Simulation summary

compound & symmetry & theory & result \\
\hline
InPdPtY & P6$_{3}$mc & TPSS & DOS near E$_{F}$ (about ±0.4 eV) 0.534 states/eV per atom \\
Ni$_{3}$CoSe$_{4}$ & P$\bar{4}$3m & MGGAC & magnetic moment 0.2 μB/atom \\